TASK gives a regular Hf atom (as a self-trapping site) near the interface of HfO2/SiO2 on Si(001) (model 2) (0.5 Å into the amorphous SiO2 from interface 2, the first interface of SiO2 with HfO2, at a site bonded to 5 O) (remark: one site in one model; shallow levels aren't counted) a stable charge q for EV ≤ EF ≤ EC of Si of 0.00 e.